DFT results

A P(Sb) center (next to 4 Al) in In₂Al₃As₃Sb₂ (Imm2) (1-in-10 replacement) was studied in r2SCAN+SOC (remark: doubtful: it includes the strain energy of another functional's geometry), where its substitution energy equals -0.8 eV.

Within PBEsol, an Au(Zn) center in CdHgZn₂S₄ (P4̄2m) (1-in-8 replacement) is found to have a substitution energy of 2.5 eV.

Within r2SCAN+SOC, a Te(Ga) center (site 1 of 2) in hexagonal Ga₂S₃ (P6₁) (1-in-12 replacement) (remark: doubtful: it includes the strain energy of another functional's geometry) is found to have a substitution energy of 3.4 eV.

A F(O) center in Ti₃Cu₃O (Fd3̄m) (1-in-4 replacement) was studied in PBEsol, where its substitution energy equals 2.5 eV.

Within PBEsol, a Br(I) center in a sheet of Ca₂MnI₆ (1-in-24 replacement) is found to have a substitution energy of -0.5 eV.

A S(F) center (2-fold site) in PdAgF₄ (C2/c) (1-in-16 replacement) was studied in r2SCAN+rVV10, where its substitution energy equals 1.1 eV.

An As(N) center in MoN₂ (P6̄m2) (1-in-36 replacement) was studied in LDA (remark: doubtful: it includes the strain energy of another functional's geometry), where its substitution energy equals 4.5 eV.

Within r2SCAN+SOC, an Ag(Cu) center in KNaCuAs (P2₁/m) (1-in-8 replacement) (remark: doubtful: it includes the strain energy of another functional's geometry) is found to have a substitution energy of 0.0 eV.

Within PBEsol, Zn substituting for Co (4-fold site) in Co2P (P-62m) (1 in 18) is found to have a substitution energy of 1.4 eV.

A Lu(Y) center (site 2 of 2) in LaY₄Cu₅ (P4/mmm) (1-in-16 replacement) was studied in PET-OMat-S (machine-learned potential), where its substitution energy equals -0.1 eV.

Sn substituting for Al in NbRu2Al (Fm-3m) (1 in 8) was studied in r²SCAN, where its substitution energy equals 1.7 eV.

A Zr(Nb) center in CrTa₂NbC₄ (R3m) (1-in-4 replacement) was studied in HSE06 (remark: doubtful: it includes the strain energy of another functional's geometry), where its substitution energy equals -0.7 eV.

Pb substituting for Sc (site 2 of 4) in Sr3Sc4O9 (R3) (1 in 8) was studied in r²SCAN, where its substitution energy equals 7.7 eV.

Within PBEsol, an Y(Au) center in Au (Fm3̄m) (1-in-27 replacement) (remark: doubtful) is found to have a substitution energy of -2.4 eV.

A Sn(Al) center in SrAl₂Te₄ (Cccm) (1-in-8 replacement) was studied in PBEsol+D3(BJ) (remark: doubtful: it includes the strain energy of another functional's geometry), where its substitution energy equals 1.1 eV.

Within LDA, Se substituting for P (site 2 of 4) in In7AlP4As4 (Cm) (1 in 12) (remark: doubtful: it includes the strain energy of another functional's geometry) is found to have a substitution energy of 0.0 eV.